DFT results

1. Fr₂PtCl₆ [Fm-3m, #225]: r2SCAN+rVV10 me* 0.98 m₀
2. Sc₃US₆ [P2₁/m, #11]: DFT-r2SCAN me* 2.40 m₀
3. C₁₇H₁₇N₃O₄ [P1, #1]: r2SCAN+rVV10 me* 6.10 m₀
4. Ga₂Ge₂O₇ [C2/m, #12]: DFT-r2SCAN me* 0.29 m₀